HSE06 hybrid DFT gives Ni on Ga's site in Ga7AlAs8 [F-43m] (an ordered alloy, on the 4a site with 4 As neighbours at a mean 2.46 Å) (remark: this method missed its lab check on levels) a zero phonon line (electron capture at charge 0) of 1.21 eV.